Computed values

MgPtCu₂ intermetallic in No. 123 by PBEsol -> elastic stiffness coefficient c13 123.9 GPa, elastic stiffness coefficient c33 207.4 GPa, elastic stiffness coefficient c44 99.24 GPa, direction-averaged Drude plasma frequency 5.888 eV, unscreened plasma energy in the basal plane 6.299 eV, free-carrier plasma energy in the c direction 4.966 eV
Sc2ZnGeN4 in I-4 by PBEsol -> min. optical phonon freq. at Γ (imag. as negative) 172.0 1/cm, relative permittivity ε_r (electronic contribution, averaged over directions) 6.664, direction-averaged n(0) 2.582, extraordinary minus ordinary refractive index -0.006
B₃AlP₂As₂ in No. 160 by PBEsol -> min. optical phonon freq. at Γ (imag. as negative) 65.29 1/cm
ZrPbO4 in I41/a by mBJ -> average electron effective mass 0.53 m_0
Ag₃AuTeSe in No. 146 by r2SCAN -> theoretical bandgap energy 0.59 eV
orthorhombic CsPbBr3 in Pnma, -2.4% uniaxial strain along [100] by r2SCAN -> distance from Pb to its farthest first-shell neighbor 3.246 angstrom, average transverse strain 0.801 %
LaGaOSe₂ in No. 39 by optB86b-vdW (remark: doubtful: it includes the strain energy of another functional's geometry) -> enthalpy of formation -1.91 eV/atom
CaMgYZn intermetallic in No. 99 by LDA -> average Fermi velocity 2.844 10⁵ m/s
GaVO4 in I41/a by HSE06 (remark: doubtful: it relaxed to a cell whose proportions differ from the given one's by over 8%) -> bulk modulus K 38 GPa
Ca2Pt2Sn in Immm by PET-MAD-S 1.6 (machine-learned potential) -> enthalpy of formation -0.99 eV/atom
SbAsN₆ in No. 146 by HSE06 -> enthalpy of formation 1.20 eV/atom
AgZn₂Ga intermetallic in No. 160, strained +2.25% in shear between [11̄00] and [112̄0] by PET-MAD-S 1.6 (machine-learned potential) (remark: without LO-TO splitting) -> ω_max(Γ) 209 1/cm
Mg₃Zn₂S₃Se₂ in No. 8 by BLYP -> mixing energy relative to Zn₅S₃Se₂ and Mg₅S₃Se₂ in the Cm structure 13.65 meV per atom
In₅AlAs₆ (indium aluminum arsenide) in No. 156, uniaxial [11̄00] strain of -0.75% by r2SCAN -> average volume per atom 27.4 A^3/atom
VCrNi₈ intermetallic in No. 83, under biaxial strain of +1.2% in the (001) plane by r2SCAN -> unit cell dimension a 5.620 angstrom, c-axis length 3.395 angstrom, crystallographic density D_x 8.867 g cm⁻³, mean nearest-neighbor separation 2.447 angstrom, shortest center-to-vertex distance in the Cr coordination polyhedron 2.440 angstrom, distance from Cr to its farthest first-shell neighbor 2.508 angstrom
TaNbW₄Mo₂ intermetallic in No. 115 by r2SCAN -> theoretical bandgap energy 0.00 eV